Task: estimate the RPBE//r²SCAN+rVV10 result for the removal of one surface atom as SiCl(g) on Si(110):H (one H per top Si atom) after 0.8 nm⁻² of the H is displaced by Cl (surface unit cell of 1.25 nm²) (remark: not checked against measurements; an upper bound).
Answer: ΔE_removal at the most favorable site found, with any ligands drawn from the surface 4.53 eV

Q: What does rev-vdW-DF2//r²SCAN+rVV10 give for the removal of one surface atom as CuH(g) on initially unpassivated copper (100) surface with hydrogen adsorbed to an areal density of 3.9 atoms/nm² (surface unit cell of 1.01 nm²) (remark: not checked against measurements; an upper bound)?
A: The ΔE_removal at the most favorable site found, with any ligands drawn from the surface is 3.39 eV.